First-principles data

## orthorhombic CaAuIn [Pnma, no. 62], r2SCAN structure, axes b < a < c
HSE06 + Boltzmann transport with a constant mean free path results
remark: not checked against measurements
three-axis average of the transverse orbital MR at a field-mean free path product of 100 T nm: 2.5 %
three-axis average of the transverse orbital MR at a field-mean free path product of 1000 T nm: 51 %
orbital Δρ∥/ρ0 averaged over three axes at Bℓ = 100 T·nm: 1.1 %
orbital Δρ∥/ρ0 averaged over three axes at Bℓ = 1000 T·nm: 18 %

## hexagonal Zr5Pb3Si [P6_3/mcm, no. 193], r2SCAN structure
HSE06 + Boltzmann transport with a constant mean free path results
remark: not checked against measurements
three-axis average of the transverse orbital MR at a field-mean free path product of 100 T nm: 4.0 %
three-axis average of the transverse orbital MR at a field-mean free path product of 1000 T nm: 76 %
orbital Δρ∥/ρ0 averaged over three axes at Bℓ = 100 T·nm: 2.0 %
orbital Δρ∥/ρ0 averaged over three axes at Bℓ = 1000 T·nm: 25 %

## Chevrel-phase NaMo6Se8, r2SCAN structure
r2SCAN + Boltzmann transport with a constant mean free path results
remark: not checked against measurements
three-axis average of the transverse orbital MR at a field-mean free path product of 100 T nm: 1.3 %
three-axis average of the transverse orbital MR at a field-mean free path product of 1000 T nm: 37 %
orbital Δρ∥/ρ0 averaged over three axes at Bℓ = 100 T·nm: 0.80 %
orbital Δρ∥/ρ0 averaged over three axes at Bℓ = 1000 T·nm: 20 %

## CaPdCd [Pnma], r2SCAN structure, axes b < a < c
LAK + Boltzmann transport with a constant mean free path results
remark: not checked against measurements
three-axis average of the transverse orbital MR at a field-mean free path product of 100 T nm: 3.5 %
three-axis average of the transverse orbital MR at a field-mean free path product of 1000 T nm: 64 %
orbital Δρ∥/ρ0 averaged over three axes at Bℓ = 100 T·nm: 1.8 %
orbital Δρ∥/ρ0 averaged over three axes at Bℓ = 1000 T·nm: 27 %

## spinel CuZr2S4, r2SCAN structure
PBEsol + Boltzmann transport with a constant mean free path results
remark: not checked against measurements
three-axis average of the transverse orbital MR at a field-mean free path product of 100 T nm: 0.48 %
three-axis average of the transverse orbital MR at a field-mean free path product of 1000 T nm: 19 %
orbital Δρ∥/ρ0 averaged over three axes at Bℓ = 100 T·nm: 0.052 %
orbital Δρ∥/ρ0 averaged over three axes at Bℓ = 1000 T·nm: 1.3 %

## rock-salt LaS [Fm-3m, no. 225], r2SCAN structure
r2SCAN + Boltzmann transport with a constant mean free path results
remark: not checked against measurements; without dispersion, so weakly bound layers or chains may lie too far apart
three-axis average of the transverse orbital MR at a field-mean free path product of 100 T nm: 0.14 %
three-axis average of the transverse orbital MR at a field-mean free path product of 1000 T nm: 4.0 %
orbital Δρ∥/ρ0 averaged over three axes at Bℓ = 100 T·nm: 0.11 %
orbital Δρ∥/ρ0 averaged over three axes at Bℓ = 1000 T·nm: 1.7 %

## kotulskite (PdTe), r2SCAN structure
HSE06 + Boltzmann transport with a constant mean free path results
remark: not checked against measurements
three-axis average of the transverse orbital MR at a field-mean free path product of 100 T nm: 2.6 %
three-axis average of the transverse orbital MR at a field-mean free path product of 1000 T nm: 49 %
orbital Δρ∥/ρ0 averaged over three axes at Bℓ = 100 T·nm: 1.5 %
orbital Δρ∥/ρ0 averaged over three axes at Bℓ = 1000 T·nm: 24 %

## NiP [Pbca], r2SCAN structure, axes a < c < b
HSE06 + Boltzmann transport with a constant mean free path results
remark: not checked against measurements
three-axis average of the transverse orbital MR at a field-mean free path product of 100 T nm: 1.3 %
three-axis average of the transverse orbital MR at a field-mean free path product of 1000 T nm: 62 %
orbital Δρ∥/ρ0 averaged over three axes at Bℓ = 100 T·nm: 0.33 %
orbital Δρ∥/ρ0 averaged over three axes at Bℓ = 1000 T·nm: 7.5 %

## NaPt3B [P6/mmm], r2SCAN structure
HSE06 + Boltzmann transport with a constant mean free path results
remark: not checked against measurements
three-axis average of the transverse orbital MR at a field-mean free path product of 100 T nm: 1.6 %
three-axis average of the transverse orbital MR at a field-mean free path product of 1000 T nm: 45 %
orbital Δρ∥/ρ0 averaged over three axes at Bℓ = 100 T·nm: 0.39 %
orbital Δρ∥/ρ0 averaged over three axes at Bℓ = 1000 T·nm: 6.3 %

## CaIr2B2 [Fddd], r2SCAN structure, axes a < b < c
HSE06 + Boltzmann transport with a constant mean free path results
remark: not checked against measurements
three-axis average of the transverse orbital MR at a field-mean free path product of 100 T nm: 1.6 %
three-axis average of the transverse orbital MR at a field-mean free path product of 1000 T nm: 62 %
orbital Δρ∥/ρ0 averaged over three axes at Bℓ = 100 T·nm: 0.65 %
orbital Δρ∥/ρ0 averaged over three axes at Bℓ = 1000 T·nm: 14 %

## orthorhombic Ni3B [Pnma, no. 62], r2SCAN structure, axes c < a < b
r2SCAN + Boltzmann transport with a constant mean free path results
remark: not checked against measurements
three-axis average of the transverse orbital MR at a field-mean free path product of 100 T nm: 2.0 %
three-axis average of the transverse orbital MR at a field-mean free path product of 1000 T nm: 41 %
orbital Δρ∥/ρ0 averaged over three axes at Bℓ = 100 T·nm: 1.1 %
orbital Δρ∥/ρ0 averaged over three axes at Bℓ = 1000 T·nm: 21 %

## hexagonal LuCuSn [P6_3mc, no. 186], r2SCAN structure
HSE06 + Boltzmann transport with a constant mean free path results
remark: not checked against measurements
three-axis average of the transverse orbital MR at a field-mean free path product of 100 T nm: 0.97 %
three-axis average of the transverse orbital MR at a field-mean free path product of 1000 T nm: 65 %
orbital Δρ∥/ρ0 averaged over three axes at Bℓ = 100 T·nm: 0.15 %
orbital Δρ∥/ρ0 averaged over three axes at Bℓ = 1000 T·nm: 5.3 %